We ran CCSD(T)//ωB97X-D3(BJ) on the gas-phase dissociative electron attachment e⁻ + GaHMe2 → GaHMe⁻ + CH3 (remark: not checked against measurements) and found that its thermochemical threshold energy at 0 K is 2.19 eV.

When dissociative electron capture by gaseous TeH(CF3) to give Te(CF3) + H⁻ is calculated with r2SCAN-D4//ωB97X-D3(BJ) (remark: not checked against measurements), the thermochemical threshold energy at 0 K is 2.03 eV.

When the gas-phase dissociative electron attachment e⁻ + InCl(NMe2) → In(NMe2)⁻ + Cl is calculated with B2GP-PLYP-D3(BJ)//ωB97X-D3(BJ) (remark: not checked against measurements), the thermochemical threshold energy at 0 K is 2.27 eV.

When the gas-phase dissociative ionization e⁻ + AlCl(OtBu) → AlCl + OtBu⁺ (rearranged) + 2 e⁻ is calculated with PBE0-D3(BJ)//ωB97X-D3(BJ) (remark: not checked against measurements), the thermochemical threshold energy at 0 K is 8.79 eV.

When the gas-phase dissociative electron attachment e⁻ + FeMe → Fe⁻ + CH3 is calculated with B2GP-PLYP-D3(BJ)//ωB97X-D3(BJ) (remark: not checked against measurements; spin-contaminated), the thermochemical threshold energy at 0 K is 1.39 eV.

We ran ωB97M-V//ωB97X-D3(BJ) on the gas-phase ion-pair formation e⁻ + SnHEt3 → SnHEt2⁻ + C2H5⁺ + e⁻ (remark: not checked against measurements) and found that its thermochemical threshold energy at 0 K is 9.08 eV.

When SiH3O⁻ formation from AlH2(OSiH3) by gas-phase DEA with loss of neutral AlH2 is calculated with ωB97M-V//ωB97X-D3(BJ) (remark: not checked against measurements), the thermochemical threshold energy at 0 K is 2.68 eV.

We ran PBE0-D3(BJ)//ωB97X-D3(BJ) on Cl atom loss from gaseous SnCl3(O2CH) upon electron attachment, with rearrangement of the SnCl2(O2CH)⁻ fragment (remark: not checked against measurements) and found that its thermochemical threshold energy at 0 K is -0.47 eV.

When the gas-phase dissociative electron attachment e⁻ + Hf(MeCp)Me → HfMe⁻ + MeCp is calculated with r2SCAN-D4//ωB97X-D3(BJ) (remark: not checked against measurements), the thermochemical threshold energy at 0 K is 3.99 eV.

When the gas-phase dissociative ionization e⁻ + BH2Et → BH2⁺ + C2H5 + 2 e⁻ is calculated with r2SCAN-D4//ωB97X-D3(BJ) (remark: not checked against measurements), the thermochemical threshold energy at 0 K is 12.57 eV.

When the gas-phase dissociative electron attachment e⁻ + AlMe2(O2CH) → AlMe(O2CH)⁻ (rearranged) + CH3 is calculated with PBE0-D3(BJ)//ωB97X-D3(BJ) (remark: not checked against measurements), the thermochemical threshold energy at 0 K is 2.52 eV.

We ran PBE0-D3(BJ)//ωB97X-D3(BJ) on the gas-phase ion-pair formation e⁻ + BMe2(OtBu) → BMe(OtBu)⁺ + CH3⁻ + e⁻ (remark: not checked against measurements) and found that its thermochemical threshold energy at 0 K is 9.52 eV.

When the gas-phase dissociative electron attachment e⁻ + ZnH(OiPr) → ZnH⁻ + OiPr is calculated with r2SCAN-D4//ωB97X-D3(BJ) (remark: not checked against measurements), the thermochemical threshold energy at 0 K is 2.88 eV.

We ran PBE0-D3(BJ)//ωB97X-D3(BJ) on the gas-phase ion-pair formation e⁻ + SiH2(OEt) → SiH(OEt)⁺ + H⁻ + e⁻ (remark: not checked against measurements) and found that its thermochemical threshold energy at 0 K is 9.95 eV.

When the gas-phase dissociative ionization e⁻ + RuMeCl2 → RuMeCl⁺ + Cl + 2 e⁻ is calculated with ωB97M-V//ωB97X-D3(BJ) (remark: not checked against measurements), the thermochemical threshold energy at 0 K is 11.77 eV.

When the gas-phase dissociative electron attachment e⁻ + GaMe2(NC4H8) → GaMe2⁻ + NC4H8 (ligand: pyrrolidino) is calculated with r2SCAN-D4//ωB97X-D3(BJ) (remark: not checked against measurements), the thermochemical threshold energy at 0 K is 2.23 eV.

When the dissociative attachment process e + H2CN → N + CH2⁻ in the gas phase (parent molecule: methaniminyl radical) is calculated with B2GP-PLYP-D3(BJ)//ωB97X-D3(BJ) (remark: not checked against measurements), the thermochemical threshold energy at 0 K is 5.74 eV.

We ran PBE0-D3(BJ)//ωB97X-D3(BJ) on the Br⁻ + SrBr⁺ ion-pair channel of gas-phase SrBr2 under electron impact (remark: not checked against measurements) and found that its thermochemical threshold energy at 0 K is 6.58 eV.

We ran PBE0-D3(BJ)//ωB97X-D3(BJ) on the electron-induced cleavage of a free SeH(NCO) molecule into neutral SeH, the NCO⁺ fragment ion and 2 outgoing electrons (remark: not checked against measurements) and found that its thermochemical threshold energy at 0 K is 14.24 eV.

We ran ωB97M-V//ωB97X-D3(BJ) on the ionizing collision of an electron with a free TaF2Cl3 molecule producing TaF2Cl2 + Cl⁺ + 2e (remark: not checked against measurements) and found that its thermochemical threshold energy at 0 K is 16.92 eV.

We ran r2SCAN-D4//ωB97X-D3(BJ) on the gas-phase dissociative electron attachment e⁻ + AlMe(iBu) → AlMe + iBu⁻ (remark: not checked against measurements) and found that its thermochemical threshold energy at 0 K is 1.90 eV.

When the gas-phase dissociative electron attachment e⁻ + GeCl2(NH3) → GeCl(NH3)⁻ (as loosely held pieces) + Cl is calculated with B2GP-PLYP-D3(BJ)//ωB97X-D3(BJ) (remark: not checked against measurements), the thermochemical threshold energy at 0 K is 3.42 eV.

We ran CCSD(T)//ωB97X-D3(BJ) on the gas-phase dissociative electron attachment e⁻ + MeCHO → CH2CHO⁻ + H (parent molecule: acetaldehyde) (remark: not checked against measurements) and found that its thermochemical threshold energy at 0 K is 2.26 eV.

We ran r2SCAN-D4//ωB97X-D3(BJ) on the gas-phase dissociative ionization e⁻ + PhNMe2 → C8H10N⁺ (SMILES [CH2]N(C)c1ccccc1) + H + 2 e⁻ (parent molecule: N,N-dimethylaniline) and found that its thermochemical threshold energy at 0 K is 9.41 eV.

We ran B2GP-PLYP-D3(BJ)//ωB97X-D3(BJ) on the gas-phase dissociative ionization e⁻ + CH2tBu → tBu + CH2⁺ + 2 e⁻ (parent molecule: neopentyl radical) (remark: not checked against measurements) and found that its thermochemical threshold energy at 0 K is 14.22 eV.

We ran B2GP-PLYP-D3(BJ)//ωB97X-D3(BJ) on the dissociative attachment process e + CH3Br → Br + CH3⁻ in the gas phase (remark: not checked against measurements) and found that its thermochemical threshold energy at 0 K is 2.89 eV.

When the gas-phase dissociative electron attachment e⁻ + C5Me5 → C9H12⁻ (SMILES CC1=C(C)C(C)=C(C)[C]1) + CH3 (parent molecule: pentamethylcyclopentadienyl radical) is calculated with CCSD(T)//ωB97X-D3(BJ) (remark: not checked against measurements), the thermochemical threshold energy at 0 K is 3.10 eV.

We ran B2GP-PLYP-D3(BJ)//ωB97X-D3(BJ) on the gas-phase dissociative electron attachment e⁻ + Ru(NMe2) → Ru⁻ + NMe2 (remark: not checked against measurements; an atom's spin-orbit lowering may be too small) and found that its thermochemical threshold energy at 0 K is 1.44 eV.

When the gas-phase dissociative ionization e⁻ + WO2(OH)2 → WO2(OH)⁺ + OH + 2 e⁻ is calculated with B2GP-PLYP-D3(BJ)//ωB97X-D3(BJ) (remark: not checked against measurements), the thermochemical threshold energy at 0 K is 14.09 eV.

We ran PBE0-D3(BJ)//ωB97X-D3(BJ) on dissociative electron capture by gaseous ZrFCl to give ZrCl + F⁻ (remark: not checked against measurements; a ground state's spin is unsure) and found that its thermochemical threshold energy at 0 K is 3.43 eV.

When the gas-phase dissociative ionization e⁻ + In(OiPr)3 → In(OiPr)2⁺ + OiPr + 2 e⁻ is calculated with B2GP-PLYP-D3(BJ)//ωB97X-D3(BJ) (remark: not checked against measurements), the thermochemical threshold energy at 0 K is 10.03 eV.

When the gas-phase dissociative electron attachment e⁻ + CF3C≡CF → C3F3⁻ + F (parent molecule: tetrafluoropropyne) is calculated with ωB97M-V//ωB97X-D3(BJ) (remark: not checked against measurements), the thermochemical threshold energy at 0 K is 2.83 eV.